DFT results

| Compound | Space group | Theory | Result |
|---|---|---|---|
| TiNb2 | P-3m1 | GGA-PBEsol | basal-plane resistivity due to electron-phonon scattering at 300 K 63.52 μΩ cm; phonon contribution to the c-axis resistivity at 300 K 37.94 μΩ cm; electron-phonon coupling constant λ 1.297; electron mean free path λ (300 K) 1.705 nm |
| ZrV2C3 | I4/mmm | r²SCAN | B$_{0}$ 258 GPa |